Simulation summary

With DFT (LDA), we obtain for a 2D sheet of germanium monophosphide (isotropic in-plane strain of +1%) an electron band mass of 0.25 m_e.
With RPBE, we obtain for MoFeIr2B2 (Pmn21) (+2% biaxial strain in the (010) plane) a density of electronic states g(E) within roughly 0.4 eV on either side of the Fermi level of 0.596 states/eV per atom, a DOS spin polarization near EF of -9.44 % and a largest atomic spin magnetic moment of 2.375 Bohr magnetons.